PBE0-D3(BJ)/SMD//B3LYP-D4 with no outer waters predicts that the aqueous conversion of [MoO(C4H4O6)(OH)(H2O)2] (distorted octahedral, doublet, ligand bound by 1 alcohol O and 1 carboxyl O, protonated at alcohol O and carboxyl O) to [MoO(C4H4O6)(OH)(H2O)] (trigonal bipyramidal, doublet, ligand bound by 1 alcohol O and 1 carboxyl O, protonated at alcohol O and carboxyl O) (balanced by liquid water; ligand, in any protonation state: L-tartrate) (remark: not checked against measurements) has a standard Gibbs energy change at 25 °C of -15.7 kJ/mol.